First-principles data

SevenNet-l3i5 (machine-learned potential) gives matlockite (PbFCl) ((001) in-plane biaxial strain of +1.5%) an energy relative to the unstrained cell of 1.569 meV/atom and a mean in-plane stress, positive in tension of 0.778 GPa. r2SCAN+rVV10 gives ZrPCl (P3m1) ((0001) in-plane biaxial strain of +1.2%) an energy relative to the unstrained cell of 2.506 meV/atom and a mean in-plane stress, positive in tension of 1.466 GPa. MEAM (force field) predicts that Mn2FeNi9 (Cmmm) (+2% biaxial strain in the (001) plane) has an energy relative to the unstrained cell of 5.787 meV/atom and a mean in-plane stress, positive in tension of 4.032 GPa. PET-OMat-S (machine-learned potential) predicts that Fe4Co (Fmmm) ([100], [010] shear strain component = +6.75%) has an energy relative to the unstrained cell of 17.49 meV/atom and a shear stress of 7.361 GPa. PET-OMat-S (machine-learned potential) predicts that GaAlN2 (P3m1) (-1% biaxial strain in the (0001) plane) has an energy relative to the unstrained cell of 3.050 meV/atom and a mean in-plane stress, positive in tension of -4.456 GPa. DFT (LDA) gives Hg2MgSTe2 (Imm2) (-1% [100] uniaxial strain) an energy relative to the unstrained cell of 0.413 meV/atom and a uniaxial stress, positive in tension of -0.438 GPa. SevenNet-l3i5 (machine-learned potential) predicts that TiCoIrAl (Pmmm) ((010) in-plane biaxial strain of +1%) has an energy relative to the unstrained cell of 2.400 meV/atom and a mean in-plane stress, positive in tension of 2.780 GPa. DFT-PBEsol gives SiO2 (C222_1) (+3% [001] uniaxial strain) an energy relative to the unstrained cell of 1.347 meV/atom and a uniaxial stress, positive in tension of 1.103 GPa. DFT-PBE predicts that ordered In0.5Ga0.5Se (I222) ((001) in-plane biaxial strain of -1%) has an energy relative to the unstrained cell of 1.078 meV/atom and a mean in-plane stress, positive in tension of -0.604 GPa. PBE+D3(BJ) predicts that HfTiS4 (P-3m1) (+2% biaxial strain in the (0001) plane) has an energy relative to the unstrained cell of 7.520 meV/atom and a mean in-plane stress, positive in tension of 3.183 GPa. PET-OMat-S (machine-learned potential) predicts that a sheet of TiVP2S6 (+1.6% biaxial strain in its plane) has an energy relative to the unstrained cell of 3.979 meV/atom and a mean in-plane stress, positive in tension of 1.273 N/m. PET-OMat-S (machine-learned potential) predicts that CoCu (P-6m2) (+1.6% uniaxial strain along [11-20], other dimensions held) has an energy relative to the unstrained cell of 2.357 meV/atom and a uniaxial stress, positive in tension of 4.003 GPa.